SbTe$_3$ in P4/mmm by a learned potential, on slabs that it relaxed and DFT didn't -> weighted surface energy ⟨γ⟩ from the Wulff construction (slabs optimised with an ML potential, not with DFT) 0.29 J/m^2, fractional contribution of the dominant facet family to the Wulff surface area, using MLFF-relaxed rather than DFT-relaxed slabs 73 %, flatness of the Wulff construction from slabs optimized with a machine-learned interatomic potential and not with DFT 1.04, elongation of the equilibrium crystal shape from slabs relaxed with a machine-learned potential rather than DFT 1, sphericity Ψ of the Wulff construction from slabs optimized with a machine-learned interatomic potential and not with DFT 0.92
Hf$_5$Al$_3$ in P6$_3$/mcm by a learned potential, on slabs that it relaxed and DFT didn't -> weighted surface energy ⟨γ⟩ from the Wulff construction (slabs optimised with an ML potential, not with DFT) 2.11 J/m^2, fractional contribution of the dominant facet family to the Wulff surface area, using MLFF-relaxed rather than DFT-relaxed slabs 35 %, flatness of the Wulff construction from slabs optimized with a machine-learned interatomic potential and not with DFT 1.078, elongation of the equilibrium crystal shape from slabs relaxed with a machine-learned potential rather than DFT 1, sphericity Ψ of the Wulff construction from slabs optimized with a machine-learned interatomic potential and not with DFT 0.98
RuIr$_2$ in P$\bar{3}$m1 by a learned potential, on slabs that it relaxed and DFT didn't -> weighted surface energy ⟨γ⟩ from the Wulff construction (slabs optimised with an ML potential, not with DFT) 3.16 J/m^2, fractional contribution of the dominant facet family to the Wulff surface area, using MLFF-relaxed rather than DFT-relaxed slabs 49 %, flatness of the Wulff construction from slabs optimized with a machine-learned interatomic potential and not with DFT 1.113, elongation of the equilibrium crystal shape from slabs relaxed with a machine-learned potential rather than DFT 1, sphericity Ψ of the Wulff construction from slabs optimized with a machine-learned interatomic potential and not with DFT 0.91
Ba$_3$Y$_2$O$_6$ in I4/mmm by a learned potential, on slabs that it relaxed and DFT didn't -> weighted surface energy ⟨γ⟩ from the Wulff construction (slabs optimised with an ML potential, not with DFT) 0.82 J/m^2, fractional contribution of the dominant facet family to the Wulff surface area, using MLFF-relaxed rather than DFT-relaxed slabs 52 %, flatness of the Wulff construction from slabs optimized with a machine-learned interatomic potential and not with DFT 1, elongation of the equilibrium crystal shape from slabs relaxed with a machine-learned potential rather than DFT 1.01, sphericity Ψ of the Wulff construction from slabs optimized with a machine-learned interatomic potential and not with DFT 0.913
Ni$_2$HfSi in P6$_3$/mmc by a learned potential, on slabs that it relaxed and DFT didn't -> weighted surface energy ⟨γ⟩ from the Wulff construction (slabs optimised with an ML potential, not with DFT) 2.60 J/m^2, fractional contribution of the dominant facet family to the Wulff surface area, using MLFF-relaxed rather than DFT-relaxed slabs 30.1 %, flatness of the Wulff construction from slabs optimized with a machine-learned interatomic potential and not with DFT 1.07, elongation of the equilibrium crystal shape from slabs relaxed with a machine-learned potential rather than DFT 1, sphericity Ψ of the Wulff construction from slabs optimized with a machine-learned interatomic potential and not with DFT 0.97
NiOsO4 in Cmmm, face: (3 1 1) by a learned potential, on slabs that it relaxed and DFT didn't -> weighted surface energy ⟨γ⟩ from the Wulff construction (slabs optimised with an ML potential, not with DFT) 1.197 J/m^2, fractional contribution of the dominant facet family to the Wulff surface area, using MLFF-relaxed rather than DFT-relaxed slabs 41 %, flatness of the Wulff construction from slabs optimized with a machine-learned interatomic potential and not with DFT 1.04, elongation of the equilibrium crystal shape from slabs relaxed with a machine-learned potential rather than DFT 1.29, sphericity Ψ of the Wulff construction from slabs optimized with a machine-learned interatomic potential and not with DFT 0.90, relative area of the {311} form in the equilibrium morphology (slabs optimised with a machine-learning force field, not by DFT) 41 %
EuIr$_4$In$_2$Ge$_4$ in I$\bar{4}$2m by a learned potential, on slabs that it relaxed and DFT didn't -> weighted surface energy ⟨γ⟩ from the Wulff construction (slabs optimised with an ML potential, not with DFT) 1.68 J/m^2, fractional contribution of the dominant facet family to the Wulff surface area, using MLFF-relaxed rather than DFT-relaxed slabs 28 %, flatness of the Wulff construction from slabs optimized with a machine-learned interatomic potential and not with DFT 1, elongation of the equilibrium crystal shape from slabs relaxed with a machine-learned potential rather than DFT 1.05, sphericity Ψ of the Wulff construction from slabs optimized with a machine-learned interatomic potential and not with DFT 0.98
GaGeO$_2$ in R$\bar{3}$m by a learned potential, on slabs that it relaxed and DFT didn't -> weighted surface energy ⟨γ⟩ from the Wulff construction (slabs optimised with an ML potential, not with DFT) 0.90 J/m^2, fractional contribution of the dominant facet family to the Wulff surface area, using MLFF-relaxed rather than DFT-relaxed slabs 35 %, flatness of the Wulff construction from slabs optimized with a machine-learned interatomic potential and not with DFT 1.26, elongation of the equilibrium crystal shape from slabs relaxed with a machine-learned potential rather than DFT 1, sphericity Ψ of the Wulff construction from slabs optimized with a machine-learned interatomic potential and not with DFT 0.93
m-hafnium oxide by a learned potential, on slabs that it relaxed and DFT didn't -> weighted surface energy ⟨γ⟩ from the Wulff construction (slabs optimised with an ML potential, not with DFT) 1.57 J/m^2, fractional contribution of the dominant facet family to the Wulff surface area, using MLFF-relaxed rather than DFT-relaxed slabs 48 %, flatness of the Wulff construction from slabs optimized with a machine-learned interatomic potential and not with DFT 1.1, elongation of the equilibrium crystal shape from slabs relaxed with a machine-learned potential rather than DFT 1.05, sphericity Ψ of the Wulff construction from slabs optimized with a machine-learned interatomic potential and not with DFT 0.893
rubidium peroxide in Immm by a learned potential, on slabs that it relaxed and DFT didn't -> weighted surface energy ⟨γ⟩ from the Wulff construction (slabs optimised with an ML potential, not with DFT) 0.25 J/m^2, fractional contribution of the dominant facet family to the Wulff surface area, using MLFF-relaxed rather than DFT-relaxed slabs 72 %, flatness of the Wulff construction from slabs optimized with a machine-learned interatomic potential and not with DFT 1.05, elongation of the equilibrium crystal shape from slabs relaxed with a machine-learned potential rather than DFT 1.66, sphericity Ψ of the Wulff construction from slabs optimized with a machine-learned interatomic potential and not with DFT 0.81